Simulation summary

According to r2SCAN+rVV10, tetragonal ordered K₀.₅Li₀.₅BeF₃ (#134) has a net moment of 0.00 μB/atom.